Calculated properties

| Compound | Space group | Case | Method | Remark | Substitution energy [eV] |
|---|---|---|---|---|---|
| L12 Pd3Sn | Pm-3m | Pt substituting for Pd, 1 in 24 | r²SCAN | - | 0.09 |
| Ga4P3Sb | Amm2 | As_Sb, substitution level 1/4 | LDA | doubtful: it includes the strain energy of another functional's geometry | -0.79 |
| Nb14MoIn | P4/mmm | Ta_Nb (site 2 of 5), substitution level 1/28 | r²SCAN+rVV10 | - | 0.04 |
| PtTa2S6 | C2/m | P_S (site 1 of 3), substitution level 1/18 | SOGGA | doubtful: it includes the strain energy of another functional's geometry | 1.54 |
| FeSi-type PtAl | - | Mg_Al, substitution level 1/16 | HSE | - | 0.95 |
| Hg2SnSiAs4 | I-4 | Al_Hg (site 2 of 2), substitution level 1/8 | vdW-DF3-opt1 | doubtful: it includes the strain energy of another functional's geometry | -0.49 |
| C15 NbCo2 | - | Hf_Co, substitution level 1/16 | rev-vdW-DF2 | doubtful: it includes the strain energy of another functional's geometry | 0.59 |
| Ni3ZnAl2 | P4/mmm | Cu_Al, substitution level 1/8 | GAM | - | 1.23 |
| rhombohedral LaGaO3 | R-3c | Ba_La, substitution level 1/8 | LDA | doubtful: it includes the strain energy of another functional's geometry | 3.85 |
| GaGeO3 | P-31m | Si_Ga, substitution level 1/6 | WC | doubtful: it includes the strain energy of another functional's geometry | -0.60 |
| Nb5Se4 | I4/m | Ta_Nb (12-fold site), substitution level 1/15 | MS1 | doubtful: it includes the strain energy of another functional's geometry | 0.29 |
| wurtzite-stannite Ag2HgSnSe4 | - | vanadium replacing tin, substitution level 1/4 | MACE-MPA-0 (machine-learned potential) | - | -0.50 |
| W2RuNi | P4/mmm | Cu_Ni, substitution level 1/8 | SOGGA | - | 0.73 |
| Rb2CuTaSe4 | P-1 | Cd_Cu, substitution level 1/4 | GGA-PBEsol | doubtful: it relaxed to a cell whose proportions differ from the given one's by over 8% | 1.30 |
| Sn3PtS3Se5 | P3m1 | Bi_Pt, substitution level 1/4 | optB86b-vdW | doubtful: it includes the strain energy of another functional's geometry | 0.90 |
| MgZn3Si2O8 | Imm2 | Li substituting for Mg, 1 in 4 | r²SCAN+D3(BJ) | - | 2.82 |